{"formula": "gaseous POCl2", "case": "name: dichlorooxophosphorus", "xc": "ωB97M-V//ωB97X-D3(BJ)", "Cl 3p component of the MO emptied upon vertical ionization [%]": 31, "P 3p component of the MO emptied upon vertical ionization [%]": 23, "O 2p component of the MO emptied upon vertical ionization [%]": 23, "P 3s component of the MO emptied upon vertical ionization [%]": 19, "fraction of the vertically ionized orbital outside the occupied free-atom shells [%]": 5, "rms radius of the hole orbital for vertical ionization [Å]": 1.8}
{"formula": "SiF2N(CH3)2* decomposition to N(CH3)2* + SiF2* on an Si-terminated MnP-type RhSi(011) slab with axes labelled so that b < a < c", "xc": "RPBE//rev-vdW-DF2", "ETS − EIS, with the adsorbed reactant as initial state [eV]": 0.44}
{"formula": "gas-phase reaction BCl2(NMe2) → BCl2 + NMe2", "xc": "PBE0-D3(BJ)", "R(B-N_LG) in the reactant, LG = leaving group [Å]": 1.387, "total WMBO to the leaving ligand": 1.31, "relaxed force constant of the cleaved bond, before cleavage [N/m]": 671, "Bader charge of the leaving ligand in the reactant [e]": -0.67, "unrelaxed electronic dissociation energy [kJ/mol]": 535}
{"formula": "single Cl-for-O substitution in a low-density model of amorphous InGaZnO4 at 4.75 g/cm³", "case": "O site, original bond lengths 1.83 Å (Ga), 2.00 Å (Zn), 2.06 Å (In)", "xc": "r²SCAN", "remark": "a learned potential made the glass; not checked against measurements; one site in one model", "incorporation energy of ½Cl2 into the O vacancy (initial charge 0, final charge +1, Fermi energy at the CBM, negative if exothermic) [eV]": -2.43, "incorporation energy of ½Cl2 into the O vacancy (initial charge +2, final charge +1, Fermi energy at the CBM, negative if exothermic) [eV]": -2.91}
{"formula": "dissociative attachment process e + WCl4Br → Br + WCl4⁻ in the gas phase", "xc": "ωB97M-V//ωB97X-D3(BJ)", "remark": "not checked against measurements; far from the other functionals", "thermochemical onset at 0 K [eV]": -0.37}
{"formula": "fluorinated MgO(111), with 13.1 bridging F per nm²", "case": "Al atom (bonded to 3 Cl, and to F of the surface) of intact adsorbed AlCl3, adsorption density 1.09 nm⁻²", "xc": "PBEsol ΔSCF on r2SCAN+rVV10 geometries", "remark": "not checked against measurements", "ΔEB(Al 2p3/2) relative to Al bound to 3 Cl in AlCl3(g) [eV]": -1.89}
{"formula": "Si0.5Ge0.5(100)-(2×1), with one H on each dimer atom, after replacing 3.3 H per nm² by Cl", "case": "periodic surface cell, 1.23 nm² in area", "xc": "r2SCAN+rVV10", "remark": "from a provisional projection; one random arrangement of the alloy", "Cl-Si ICOHP (avg.), added Cl attached to 1 Si [eV]": -7.03, "avg. Cl-Si bond order from ICOBI, added Cl on 1 Si": 0.89}
{"formula": "fluorinated anatase TiO2(101), with 10.3 F per nm²", "case": "reaction Ti(CH3)* + 3 F* → Ti vacancy + TiF3(CH3)(g) at a top Ti atom (originally bonded to 4 O and 2 F), 1.16 nm² cell", "xc": "rev-vdW-DF2//r2SCAN+rVV10", "remark": "not checked against measurements; a state may be metastable", "energy required for desorption of the etch product [eV]": 2.96}
{"formula": "amorphous In-Ga-O with In:Ga = 1:5", "case": "H atom (of a hydroxyl; nearest O at 0.978 and 1.73 Å; its O has Ga at 1.94 Å (which has 5 O), Ga at 2.16 Å (5 O)) at interstitial H (charge -1; as a hydroxyl; nearest metals Ga at 2.6 Å, Ga at 2.6 Å, Ga at 2.7 Å, Ga at 2.8 Å and Ga at 2.8 Å)", "xc": "r²SCAN", "remark": "such values missed their lab check, which had only other elements; a learned potential made the glass; metals trap two of the electrons, and in HSE06 such forms are almost never as stable as charge +1; includes a lasting rearrangement of the glass", "²H C_Q [MHz]": 0.245, "quadrupolar asymmetry parameter ηQ": 0.02}
{"formula": "bare W(110) surface", "case": "reaction MoF6 → MoF5* + F* at a full inhibitor layer of butanethiol (bound by BuSH → C4H9* + S* + ½ H2; 2.7 per nm²), less one molecule per cell,, 1.48 nm² periodic slab, gas held at 10 Pa", "xc": "transition-state theory on rev-vdW-DF2//r2SCAN+rVV10", "remark": "not checked against measurements; from a constrained structure, not a true saddle; with estimated vibrations", "log10 of the net rate per site in s⁻¹ at 250 °C, ignoring competing reactions": 4.2, "log10 of the net rate per site in s⁻¹ at 400 °C, ignoring competing reactions": 4.1, "log10 of the net rate per site in s⁻¹ at 550 °C, ignoring competing reactions": 4.1}
{"formula": "amorphous In-Zn-O with In:Zn = 1:2", "case": "O atom (bonded to 1 In and 2 Zn; 2.53 Å from the defect) at an O vacancy holding two H (charge 0; as two H on metals; the missing O was bonded to 4 In; nearest metals In at 2.3 Å, In at 2.6 Å, In at 2.6 Å, In at 2.8 Å and Zn at 3.0 Å)", "xc": "r²SCAN", "remark": "not checked against measurements; a learned potential made the glass; with the core hole its sign may differ", "O 1s BE shift (initial state only) vs. mean O BE of the defect-free film [eV]": 0.08, "initial-state O 1s core-level binding energy shift relative to the same atom in the defect-free structure [eV]": -0.12}
{"formula": "TiN(111) + 1 ML O (next-layer N sites) + 1/3 ML H (on O)", "case": "reaction O-H* + Ru(EtCp)2 → O-Ru(EtCp)* + EtCpH (Ru(EtCp)2 = bis(ethylcyclopentadienyl)ruthenium), 0.93 nm² periodic slab, gas held at 10 Pa", "xc": "transition-state theory on r2SCAN+rVV10", "remark": "this method missed its lab check on sticking probabilities; a higher saddle may lie on the way; crowded by its periodic images; the path was followed in a higher electronic state; the saddle covers only part of the step", "log10 of the net rate per site in s⁻¹ at 150 °C, ignoring competing reactions": -13.2, "log10 of the net rate per site in s⁻¹ at 250 °C, ignoring competing reactions": -10.2, "log10 of the net rate per site in s⁻¹ at 350 °C, ignoring competing reactions": -8.7, "log10 of the net rate per site in s⁻¹ at 450 °C, ignoring competing reactions": -7.6}